First-principles data

r2SCAN+rVV10 predicts that a free-standing (101) film of 6 cation layers cut from polar orthorhombic (Pca21) HfO2 (polar axis c, with 3 H2O taken up on each face and 1 × (H⁺ taken off on the positive face and H⁺ added on the negative face) per 36 Å² cell) (remark: not checked against measurements) has an average bond length of 3-fold coordinated O at the negative polar surface of 2.12 angstrom, a mean Bader charge q_B of oxygen with 3 cation neighbours at the negatively polarised face of -1.31 e, an avg. OH–cation bond length (OH bound to 1 cation, negative polar face) of 2.20 angstrom, a mean net charge from Bader analysis of OH with 1 cation neighbour on the polarisation's negative face of -0.70 e, an average M–OH distance for OH bridging 2 metal centers on the P− side of 2.19 angstrom and a mean atoms-in-molecules (AIM) charge of OH shared by 2 cations on the negatively poled face of -0.70 e. r2SCAN+rVV10 predicts that a slab model of the orthorhombic Pca21 Hf0.5Zr0.5O2 (111) surface (free-standing, 2 cation layers) (alternating hafnium and zirconium planes, polar c axis, lattice relaxed in the film plane, areas taken as cut, both faces bare and named by the polarization as cut) (remark: not checked against measurements; the film left that phase as it relaxed, and what it became depends on the search) has an average bond length of 3-fold coordinated O at the negative polar surface of 2.12 angstrom, a mean Bader charge q_B of oxygen with 3 cation neighbours at the negatively polarised face of -1.32 e, an average bond length of 4-fold coordinated O at the negative polar surface of 2.15 angstrom and a mean Bader charge q_B of oxygen with 4 cation neighbours at the negatively polarised face of -1.34 e. r2SCAN+rVV10 gives a freestanding (-111)-oriented monoclinic ZrO2 (P21/c) thin film with a thickness of 5 cation layers (NH substituted for O on both faces, 4 per face per 44 Å² cell) (remark: not checked against measurements) a mean bond distance from surface O to its 3 nearest-neighbor cations of 2.12 angstrom, a Bader partial charge averaged over surface oxygen atoms bridging 3 cations of -1.33 e, a mean bond distance from surface O to its 4 nearest-neighbor cations of 2.21 angstrom and a Bader partial charge averaged over surface oxygen atoms bridging 4 cations of -1.37 e.